formula  system  functional  remark  ²H QCC (C_Q) [MHz]  asymmetry parameter η of the electric field gradient tensor
a-InGaZnO4 (cooling rate 3 K/ps)  H atom (neighbours Zn at 1.74 Å (which has 3 O), In at 2.07 Å (4 O), In at 2.09 Å (5 O); nearest O at 2.66 and 2.77 Å) at an O vacancy holding one H (charge +1; as H on metal; the missing O was bonded to 2 In and 1 Zn; nearest metals Zn at 1.8 Å, In at 2.1 Å, In at 2.1 Å, Ga at 3.3 Å and Zn at 3.5 Å)  HSE06 on r2SCAN geometries  such values missed their lab check, which had only other elements; a learned potential made the glass; the sign means little, as η is near 1  -0.039  0.96